Computed values

r2SCAN gives a pair of substitutional manganese (replacing molybdenum) and interstitial oxygen atoms in Mo (molybdenum) (Im-3m) (108-site supercell, 1.88 Å apart, sharing no host neighbours, O beside 5 Mo) a change in total relaxation volume on association of the two defects of -2.0 Å^3, a maximum displacement d_max of the host atoms of 0.29 Å, a Bader charge on Mn of 0.34 e, a minimum Mn-Mo distance of 2.59 Å, a displacement of Mn from the ideal lattice site of 0.41 Å and a Bader charge on O of -1.28 e. RPBE on r²SCAN geometries gives vacancy-mediated migration of scandium in Al3Ru2 (I4/mmm) (on Ru's site, paired with a vacancy of Ru, rich limits set by the pure elements or spontaneous vacancies, ignoring other compounds) (remark: the same calculation in r2SCAN missed its lab check; a structure wasn't relaxed in its final electronic state; an upper bound; diffusion in real samples may be far faster) an activation energy of diffusion with equilibrium vacancies, Ru-rich of 4.81 eV and an activation energy of diffusion with equilibrium vacancies, Al-rich of 3.12 eV. r²SCAN with HSE06 band edges + a hydrogenic model with r²SCAN's band mass predicts that the point defect Li_i in cubic strontium titanate (remark: a lower state may be missing; the host's gap is unsure) has a trap level Et − Ev (+1/0) of 3.33 eV and a donor ionization energy (+1/0) of 0.00 eV. r²SCAN+rVV10 gives the etch reaction MnCl2(s) + 2 CH3OH(g) → Mn(OCH3)2(g) + 2 HCl(g) of bulk crystalline MnCl2 (R-3m) an overall reaction energy per atom removed of 4.06 eV. LAK on r²SCAN geometries predicts that an O atom (bonded to 1 In and 2 Ga; 2.79 Å from the defect) at an O vacancy holding two H (charge 0; as two H on metals; the missing O was bonded to 1 In, 2 Ga and 1 Zn; nearest metals Ga at 2.0 Å, Ga at 2.2 Å, In at 2.3 Å, Zn at 2.8 Å and Ga at 3.4 Å) in amorphous multicomponent oxide with In, Ga and Zn cations in a mole ratio of 2:3:1 (remark: such values missed their lab check; a learned potential made the glass) has an oxygen-17 quadrupolar coupling C_Q of 5.70 MHz. HSE06 on r²SCAN geometries gives a Zn atom (bonded to 4 O; 2.60 Å from the defect) at interstitial H (charge -1; as a hydroxyl; nearest metals Zn at 2.5 Å, Zn at 2.6 Å, Zn at 2.6 Å, In at 2.7 Å and In at 2.8 Å) in amorphous In-Zn oxide (In:Zn = 2:1) (remark: such values missed their lab check; a learned potential made the glass; it may ionize in a larger cell; metals trap two of the electrons, and in HSE06 such forms are almost never as stable as charge +1) a C_Q(⁶⁷Zn) of 20.0 MHz. r2SCAN gives the F_O–Y_Ge complex in α-quartz germanium dioxide (charge -2, atom: Y with 4 O at 2.11 to 3.01 Å and 1 F at 2.23 Å, part of the defect) a ground-state Bader charge of Y of 2.21 e. G0W0@ωB97X-D3(BJ)//ωB97X-D3(BJ) predicts that gaseous SiCl3(OAc) (name: (acetato)trichlorosilane) has a binding energy of occupied level 1, counted from the highest, with levels of like energy grouped of 11.3 eV, a binding energy of occupied level 2, counted from the highest, with levels of like energy grouped of 12.0 eV, a binding energy of occupied level 3, counted from the highest, with levels of like energy grouped of 12.2 eV, a binding energy of occupied level 4, counted from the highest, with levels of like energy grouped of 12.3 eV, a binding energy of occupied level 5, counted from the highest, with levels of like energy grouped of 12.8 eV and a binding energy of occupied level 6, counted from the highest, with levels of like energy grouped of 13.0 eV. ωB97M-V/SMD//B3LYP-D4 predicts that the aqueous cleavage of the Si-N bond of Si(CH3)(OH)2-NHSiH3 (a cluster model of SiCN) by HF with H3PO4 (3 further explicit waters, etchant at 1 mol/L, its parts already together, associative path) (remark: this method missed its lab check; ωB97M-V's Si-N barriers are far below those from measured etch rates) has a Gibbs free energy of activation ΔG‡ at 25 °C for the greatest climb from the reactants or any previously reached minimum of 35.2 kJ mol⁻¹ and a log10 k (Eyring, per bond, k in s⁻¹, 25 °C, 1 M preassociated etchant) of 6.6. HSE06 + one-dimensional multiphonon theory gives the Sn_Hf–H_i complex in monoclinic hafnium oxide (P2_1/c) (net spin 1 μB at charge 0 and 0 μB at charge -1, in a metastable form at charge 0) (remark: one charge is never the lowest (negative U); it has rearranged away from the named sites; one vibration describes it poorly; such values missed their lab check badly, and real capture can be far faster) a direct non-radiative multiphonon capture cross-section for electrons at 300 K, defect initially in charge state 0 of 7e-18 cm², a direct non-radiative multiphonon capture cross-section for electrons at 150 K, defect initially in charge state 0 of 2e-18 cm², a direct non-radiative multiphonon capture cross-section for electrons at 450 K, defect initially in charge state 0 of 2.3e-17 cm², a nonradiative electron capture coefficient at 300 K, direct multiphonon emission, for a center initially in charge state 0 of 6.6e-11 cm³/s and an Eσ for electron capture near 300 K, initial charge state q = 0 of 0.07 eV. rev-vdW-DF2 with HSE06 band edges gives Re on Hf's site in HfSiO4 (I41/amd) (with the pure elements as reservoirs) (remark: not checked against measurements) a formation energy with the Fermi level at midgap of 9.73 eV and a thermodynamically stable charge state at EF = E_VBM + Eg/2 of 0.00 e. r²SCAN+rVV10//rev-vdW-DF2 predicts that CH2OH on CH2CHCH2/Rh(211) at a precoverage of 2.8 CH2CHCH2/nm² (1.07 nm² cell) (remark: the same calculation in rev-vdW-DF2 missed its lab check on clean surfaces; the slab's lower magnetic state isn't used) has a formation energy referenced to gas-phase CH4, H2O and H2 of 0.93 eV and a weakening of adsorption relative to the clean surface (positive if weaker) of 0.40 eV. HSE06 ΔSCF on r²SCAN geometries predicts that an In atom (with a share of the trapped electrons; neighbours O at 2.13, 2.24, 2.27 and 2.44 Å; nearest metal In at 2.94 Å; 1.9 Å from the defect) at an O vacancy holding one H (charge -1; as H on metal; the missing O was bonded to 2 In and 1 Ga; nearest metals In at 1.9 Å, In at 1.9 Å, Ga at 1.9 Å, In at 3.3 Å and Ga at 3.5 Å) in In-Ga-O in the amorphous phase (In:Ga at. ratio 1:2) (remark: not checked against measurements; a learned potential made the glass; metals trap two of the electrons, and in HSE06 such forms are almost never as stable as charge +1; without the cell's charged background, about 0.2 eV higher per unit of positive charge) has an In 3d BE shift vs. mean In BE of the defect-free film of -0.44 eV. HSE06 on r²SCAN geometries gives an O atom (neighbours Ga at 1.83 Å (which has 3 O), Ga at 1.92 Å (5 O), In at 2.17 Å (5 O); 2.92 Å from the defect) at an O vacancy holding one H (charge 0; as H on metal; the missing O was bonded to 1 Ga and 3 Zn; nearest metals Zn at 1.7 Å, Zn at 1.9 Å, Ga at 2.1 Å, Zn at 2.2 Å and In at 3.4 Å) in amorphous InGaZnO4 (a-InGaZnO4) (remark: a learned potential made the glass; it may ionize in a larger cell; this form is never the stable one in HSE06) a s contribution to the local spin moment in the PAW sphere of 0.005 electrons and a p component of the local spin magnetization in the PAW sphere of 0.027 electrons. r²SCAN with HSE06 band edges gives the point defect Pb_Si in Si2CN4 (silicon carbodiimide nitride) (Aea2) (with the pure elements as reservoirs) (remark: not converged with the cell's size; not checked against measurements) a formation energy with the Fermi level at midgap of 5.58 eV and a thermodynamically stable charge state at EF = E_VBM + Eg/2 of -2 e. RPBE//rev-vdW-DF2 predicts that the surface reaction CoH(PF3)4(ads) → CoH(PF3)3(ads) + PF3(ads) on Co/Si-terminated CoSi(100) with preadsorbed Si at a coverage of 15.4 nm⁻² (1.56 nm² cell) (remark: the layer is metastable; a lower path, on which other bonds change too, may exist; the reactant is unbound in this method, so this means little) has an activation barrier relative to the adsorbed reactant of 1.64 eV.